HfTi2Ir3 (P4/mmm) by r2SCAN → E_f -0.95 eV per atom
Pd6 Pt1 Si1 (R-3) by r2SCAN → E_f -0.24 eV per atom
Ca1 F6 Mn1 (C2/m) by r2SCAN+U → E_f -3.21 eV per atom
Ce6 Mg23 Sb1 (Fm-3m) by r2SCAN → E_f -0.17 eV per atom
Ge2 Nb1 (Fddd) by r2SCAN → E_f -0.29 eV per atom [experimental value: Ge2 Nb1 (P6222): formation enthalpy = -20.8 kcal/mol (298 K)]
Fe3 N3 Nb2 V4 (C2/c) by r2SCAN → E_f -0.72 eV per atom
B1 Na1 O3 Sr1 (P21/c) by r2SCAN → E_f -2.76 eV per atom
Ni1 Pd4 Pt3 (I4/mmm) by r2SCAN → E_f -0.04 eV per atom
Cu1 Pb1 Sm1 (P63/mmc) by r2SCAN → E_f -0.49 eV per atom
Nb1 Pt5 Ti4 (P4/mmm) by r2SCAN → E_f -0.93 eV per atom
Br6 Cr1 K1 Sr1 (P-31c) by r2SCAN+U+rVV10 → E_f -1.64 eV per atom
BaCaInN (Cmcm) by r2SCAN+rVV10 → E_f -0.76 eV per atom
Sr12Mn6O23 (P-1) by r2SCAN+U → E_f -2.75 eV per atom
Au2 Sr2 Zn1 (Immm) by r2SCAN → E_f -0.64 eV per atom
Ga3 Pd4 Sn1 Y2 (P-4m2) by r2SCAN → E_f -0.81 eV per atom
YMg2Ag2Sn2 (R-3m) by r2SCAN → E_f -0.36 eV per atom
Cl1 F5 Sn1 Tl2 (I4mm) by r2SCAN+rVV10 → E_f -2.25 eV per atom
Cu2 Se2 Sr1 (Fddd) by r2SCAN → E_f -0.94 eV per atom
Ti3PdIn2 (P4/mmm) by r2SCAN → E_f -0.35 eV per atom
Co2 Pd5 Pt4 (P2/m) by r2SCAN → E_f -0.03 eV per atom
LiUSiO5 (C2/c) by r2SCAN+U → E_f -3.14 eV per atom
C5H6N2OSe (P21/c) by r2SCAN+rVV10 → E_f -0.22 eV per atom
Cu4 S1 Se1 Te2 (I-42m) by r2SCAN → E_f -0.16 eV per atom
Gd2SiBr2 (P-3m1) by r2SCAN+rVV10 → E_f -1.54 eV per atom